amorphous In-Ga-O with In:Ga = 1:1, O atom (neighbours Ga at 1.93 Å (which has 4 O), In at 2.08 Å (5 O), In at 2.22 Å (6 O), In at 2.32 Å (6 O); 2.05 Å from the defect) at an O vacancy (charge +2; the missing O was bonded to 4 In; nearest metals In at 2.1 Å, In at 2.2 Å, In at 2.5 Å, In at 2.7 Å and Ga at 3.7 Å)
functional: DFT-r2SCAN
remark: not checked against measurements; a learned potential made the glass; without the cell's charged background, about 0.2 eV higher per unit of positive charge; with the core hole its sign may differ
initial-state chemical shift of the O 1s binding energy from its mean in the defect-free film: 0.65 eV
O 1s binding energy shift without final-state effects, relative to the same atom in the absence of the defect: 0.68 eV

amorphous In-Ga-Zn-O (In:Ga:Zn = 4:2:3), O atom (bonded to 4 In; 2.46 Å from the defect) at an O vacancy holding two H (charge 0; as two H on metals; the missing O was bonded to 3 In; nearest metals In at 1.9 Å, In at 2.2 Å, In at 2.3 Å, Zn at 2.9 Å and Zn at 3.2 Å)
functional: DFT-r2SCAN
remark: not checked against measurements; a learned potential made the glass; with the core hole its sign may differ
initial-state chemical shift of the O 1s binding energy from its mean in the defect-free film: 0.30 eV
O 1s binding energy shift without final-state effects, relative to the same atom in the absence of the defect: -0.06 eV

amorphous-phase InGaZnO4, O atom (bonded to 2 Ga and 1 Zn; 2.46 Å from the defect) at interstitial H (charge -1; as H on metal; nearest metals Zn at 1.6 Å, Ga at 1.9 Å, Zn at 2.7 Å, Zn at 3.0 Å and Zn at 3.6 Å)
functional: DFT-r2SCAN
remark: not checked against measurements; a learned potential made the glass; usually not the lowest form at this charge; without the cell's charged background, about 0.2 eV higher per unit of positive charge; with the core hole its sign may differ
initial-state chemical shift of the O 1s binding energy from its mean in the defect-free film: 0.18 eV
O 1s binding energy shift without final-state effects, relative to the same atom in the absence of the defect: -0.26 eV

amorphous In-Zn-O with In:Zn = 1:3, O atom (bonded to 4 Zn; to 3 Zn without the defect; 3.79 Å from the defect) at interstitial H (charge +1; as a hydroxyl; nearest metals Zn at 2.4 Å, Zn at 2.5 Å, Zn at 2.6 Å, In at 2.7 Å and Zn at 2.8 Å)
functional: DFT-r2SCAN
remark: not checked against measurements; a learned potential made the glass; includes a lasting rearrangement of the glass; without the cell's charged background, about 0.2 eV higher per unit of positive charge; with the core hole its sign may differ
initial-state chemical shift of the O 1s binding energy from its mean in the defect-free film: 0.18 eV
O 1s binding energy shift without final-state effects, relative to the same atom in the absence of the defect: 0.60 eV

amorphous In-Ga-Zn-O (In:Ga:Zn = 1:3:6), O atom (bonded to 1 In, 1 Ga and 2 Zn; to 1 In, 1 Ga and 1 Zn without the defect; 2.59 Å from the defect) at an O vacancy holding one H (charge -1; as H on metal; the missing O was bonded to 2 Ga and 2 Zn; nearest metals Ga at 1.3 Å, Zn at 1.8 Å, Zn at 2.0 Å, Zn at 3.1 Å and Ga at 3.6 Å)
functional: DFT-r2SCAN
remark: not checked against measurements; a learned potential made the glass; metals trap two of the electrons, and in HSE06 such forms are almost never as stable as charge +1; includes a lasting rearrangement of the glass; without the cell's charged background, about 0.2 eV higher per unit of positive charge; with the core hole its sign may differ
initial-state chemical shift of the O 1s binding energy from its mean in the defect-free film: 0.18 eV
O 1s binding energy shift without final-state effects, relative to the same atom in the absence of the defect: 0.40 eV

amorphous In-Ga-Zn-O (In:Ga:Zn = 5:1:6), O atom (bonded to 1 Ga and 3 Zn; 2.94 Å from the defect) at interstitial H (charge -1; as H on metal; nearest metals Zn at 1.7 Å, Zn at 1.8 Å, Zn at 2.7 Å, Zn at 3.1 Å and Zn at 3.2 Å)
functional: DFT-r2SCAN
remark: not checked against measurements; a learned potential made the glass; usually not the lowest form at this charge; without the cell's charged background, about 0.2 eV higher per unit of positive charge; with the core hole its sign may differ
initial-state chemical shift of the O 1s binding energy from its mean in the defect-free film: 0.81 eV
O 1s binding energy shift without final-state effects, relative to the same atom in the absence of the defect: -0.07 eV

amorphous In-Ga-Zn oxide (In:Ga:Zn = 5:1:3), O atom (bonded to 4 In; 3.09 Å from the defect) at interstitial H (charge +1; as a hydroxyl; nearest metals Zn at 2.2 Å, Ga at 2.5 Å, In at 2.7 Å, In at 2.7 Å and In at 2.7 Å)
functional: DFT-r2SCAN
remark: not checked against measurements; a learned potential made the glass; the structure isn't a minimum in HSE06; without the cell's charged background, about 0.2 eV higher per unit of positive charge; with the core hole its sign may differ
initial-state chemical shift of the O 1s binding energy from its mean in the defect-free film: -0.21 eV
O 1s binding energy shift without final-state effects, relative to the same atom in the absence of the defect: 0.11 eV

amorphous Ga-Zn oxide (Ga:Zn = 1:2), O atom (bonded to 1 Ga and 2 Zn; 3.70 Å from the defect) at an O vacancy (charge +2; the missing O was bonded to 4 Zn; nearest metals Zn at 2.1 Å, Zn at 2.4 Å, Zn at 2.5 Å, Zn at 2.9 Å and Ga at 3.0 Å)
functional: DFT-r2SCAN
remark: not checked against measurements; a learned potential made the glass; includes a lasting rearrangement of the glass; without the cell's charged background, about 0.2 eV higher per unit of positive charge; with the core hole its sign may differ
initial-state chemical shift of the O 1s binding energy from its mean in the defect-free film: 0.28 eV
O 1s binding energy shift without final-state effects, relative to the same atom in the absence of the defect: 0.18 eV

amorphous In-Ga-Zn-O (In:Ga:Zn = 2:1:3), O atom (bonded to 2 In and 2 Zn; to 3 In and 2 Zn without the defect; 2.69 Å from the defect) at an O vacancy (charge +2; the missing O was bonded to 1 In and 2 Zn; nearest metals Zn at 2.2 Å, Zn at 2.3 Å, In at 2.4 Å, Zn at 3.1 Å and In at 3.1 Å)
functional: DFT-r2SCAN
remark: not checked against measurements; a learned potential made the glass; without the cell's charged background, about 0.2 eV higher per unit of positive charge; with the core hole its sign may differ
initial-state chemical shift of the O 1s binding energy from its mean in the defect-free film: 0.70 eV
O 1s binding energy shift without final-state effects, relative to the same atom in the absence of the defect: 0.32 eV

amorphous-phase In2O3, O atom (bonded to 3 In; 3.16 Å from the defect) at an O vacancy (charge 0; the missing O was bonded to 3 In; nearest metals In at 1.8 Å, In at 1.8 Å, In at 2.5 Å, In at 3.4 Å and In at 3.7 Å)
functional: DFT-r2SCAN
remark: not checked against measurements; a learned potential made the glass; with the core hole its sign may differ
initial-state chemical shift of the O 1s binding energy from its mean in the defect-free film: 0.04 eV
O 1s binding energy shift without final-state effects, relative to the same atom in the absence of the defect: 0.01 eV

amorphous In-Ga-Zn-O (In:Ga:Zn = 10:1:1), O atom (bonded to 4 In; 2.76 Å from the defect) at an O vacancy holding two H (charge 0; as two H on metals; the missing O was bonded to 4 In; nearest metals In at 2.1 Å, In at 2.2 Å, In at 2.3 Å, In at 2.3 Å and In at 3.4 Å)
functional: DFT-r2SCAN
remark: not checked against measurements; a learned potential made the glass; with the core hole its sign may differ
initial-state chemical shift of the O 1s binding energy from its mean in the defect-free film: 0.25 eV
O 1s binding energy shift without final-state effects, relative to the same atom in the absence of the defect: -0.03 eV

amorphous In-Ga-Zn-O (In:Ga:Zn = 2:1:1), O atom (bonded to 3 In and 1 Zn; 2.69 Å from the defect) at an O vacancy holding one H (charge +1; as H on metal; the missing O was bonded to 3 In and 1 Zn; nearest metals In at 1.9 Å, In at 2.5 Å, Zn at 2.6 Å, In at 2.7 Å and In at 3.3 Å)
functional: DFT-r2SCAN
remark: not checked against measurements; a learned potential made the glass; includes a lasting rearrangement of the glass; without the cell's charged background, about 0.2 eV higher per unit of positive charge; with the core hole its sign may differ
initial-state chemical shift of the O 1s binding energy from its mean in the defect-free film: -0.14 eV
O 1s binding energy shift without final-state effects, relative to the same atom in the absence of the defect: 0.28 eV

amorphous In-Ga-Zn oxide (In:Ga:Zn = 1:1:4), O atom (bonded to 4 Zn; 2.86 Å from the defect) at an O vacancy holding one H (charge -1; as H on metal; the missing O was bonded to 1 In, 1 Ga and 2 Zn; nearest metals Zn at 1.6 Å, In at 1.6 Å, Zn at 2.1 Å, Zn at 2.4 Å and Ga at 2.9 Å)
functional: DFT-r2SCAN
remark: not checked against measurements; a learned potential made the glass; it may ionize in a larger cell; metals trap two of the electrons, and in HSE06 such forms are almost never as stable as charge +1; without the cell's charged background, about 0.2 eV higher per unit of positive charge; with the core hole its sign may differ
initial-state chemical shift of the O 1s binding energy from its mean in the defect-free film: 0.21 eV
O 1s binding energy shift without final-state effects, relative to the same atom in the absence of the defect: 0.19 eV

amorphous In-Ga-Zn-O (In:Ga:Zn = 2:3:1), O atom (neighbours Ga at 1.90 Å (which has 3 O), Ga at 1.93 Å (5 O), In at 2.32 Å (3 O), In at 2.33 Å (5 O); 2.24 Å from the defect) at an O vacancy holding one H (charge -1; as H on metal; the missing O was bonded to 2 In and 1 Ga; nearest metals Ga at 1.8 Å, In at 2.2 Å, In at 2.2 Å, Ga at 3.4 Å and In at 3.5 Å)
functional: DFT-r2SCAN
remark: not checked against measurements; a learned potential made the glass; it may ionize in a larger cell; metals trap two of the electrons, and in HSE06 such forms are almost never as stable as charge +1; includes a lasting rearrangement of the glass; without the cell's charged background, about 0.2 eV higher per unit of positive charge; with the core hole its sign may differ
initial-state chemical shift of the O 1s binding energy from its mean in the defect-free film: 0.78 eV
O 1s binding energy shift without final-state effects, relative to the same atom in the absence of the defect: 0.79 eV

amorphous In-Ga-Zn-O (In:Ga:Zn = 4:1:1), O atom (bonded to 3 In; to 3 In and 1 Ga without the defect; 2.72 Å from the defect) at an O vacancy holding one H (charge -1; as H on metal; the missing O was bonded to 2 In and 2 Ga; nearest metals Ga at 1.8 Å, Ga at 2.2 Å, In at 2.3 Å, In at 2.3 Å and Ga at 3.4 Å)
functional: DFT-r2SCAN
remark: not checked against measurements; a learned potential made the glass; the structure isn't a minimum in HSE06; it may ionize in a larger cell; metals trap two of the electrons, and in HSE06 such forms are almost never as stable as charge +1; without the cell's charged background, about 0.2 eV higher per unit of positive charge; with the core hole its sign may differ
initial-state chemical shift of the O 1s binding energy from its mean in the defect-free film: 0.34 eV
O 1s binding energy shift without final-state effects, relative to the same atom in the absence of the defect: 0.00 eV

amorphous In-Zn-O with In:Zn = 1:1, O atom (bonded to 2 In and 2 Zn; 2.95 Å from the defect) at an O vacancy holding one H (charge +1; as H on metal; the missing O was bonded to 2 In and 1 Zn; nearest metals Zn at 1.9 Å, In at 1.9 Å, In at 2.1 Å, Zn at 3.4 Å and Zn at 3.5 Å)
functional: DFT-r2SCAN
remark: not checked against measurements; a learned potential made the glass; without the cell's charged background, about 0.2 eV higher per unit of positive charge; with the core hole its sign may differ
initial-state chemical shift of the O 1s binding energy from its mean in the defect-free film: -0.12 eV
O 1s binding energy shift without final-state effects, relative to the same atom in the absence of the defect: 0.17 eV